Simulation summary

compound	symmetry	system	theory	remark	result	expt.
Ti2TaAl3	P4/mmm	-	SevenNet-l3i5 (machine-learned potential)	-	atomic volume 16.5 Å3/atom	-
SnSi6Ge7	R3	-	SCAN	doubtful: it includes the strain energy of another functional's geometry	heat of formation 0.04 eV per atom	-
Hg2BrI	I4mm	+3% biaxial strain in the (110) plane	DFT-LDA	-	atomic volume 31.5 Å3/atom	-
Cu2SnF6	P-31m	-	DFT (PBE)	-	mass density 4.932 g cm⁻³; mean nearest-neighbor separation 2.115 Å; length of lattice vector a 5.322 Å; cell parameter along the c axis 4.938 Å; average nearest-neighbor distance at the 6-coordinate Cu site 2.199 Å	-
Ta3Ge	Pm-3n	on the lattice of V3Ge	optB88-vdW	-	DOS near EF (about ±0.2 eV) 0.914 states/eV per atom	-
LiGaSTe	R3m	-	MS2	-	hole conductivity effective mass (directional harmonic mean) 0.332 m_e	-
Pb2SbNbO6	Pmm2	-	DFT (PBEsol)	-	atomic volume 16.0 Å3/atom	-
Ba3SnTi2O9	P4/mmm	(100) in-plane biaxial strain of +0.5%	DFT (PBE)	-	atomic volume 13.6 Å3/atom	-
BaPd2As2	C2/m	-	PET-OMat-S (machine-learned potential)	-	heat of formation -0.74 eV per atom	-
FeB-type hafnium monosilicide	-	-	DFT-LDA	-	heat of formation -0.90 eV per atom	formation enthalpy = -34 kcal/mol (298 K, listed as formation energy)
Bi2Te3-type In2Te3	R-3m	-	DFT-LDA	-	DOS near EF (about ±0.2 eV) 0.320 states/eV per atom	-
L11 CoPt	R-3m	-	DFT (PBE)	-	net magnetic moment μ 1.05 μ_B/atom	CoPt (tetragonal, P4/mmm): saturation moment per atom = 1.18 μB